1. Ba$_2$VO$_4$ (I4/mmm): MS0 computed band gap E$_g$ 0.7 eV
2. ScCuSe2 (P3m1), (11-20) surface, 11.7 Å film: HSE06 surface energy 0.5 J m⁻²
3. CaLa$_2$O$_2$(101) slab (I4/mmm), thickness t = 12.0 Å: PBEsol surface energy 0.6 J m⁻²
4. SrNiO3 (P63mc), (10-10) surface, 18.5 Å film: LDA+U computed lowest direct bandgap 1.636 eV